PBEsol predicts that TeSe3O8 [C2, No. 5] has a mean distance from Te to its 4 nearest neighbours of 2.038 Å and a mean distance from Se to its 4 nearest neighbours of 1.918 Å.
r2SCAN gives a neutral native Au interstitial in AuInO2 [R-3m, No. 166] (28-atom host supercell, chemical potentials taken from the elemental phases) a formation energy of 2.82 eV.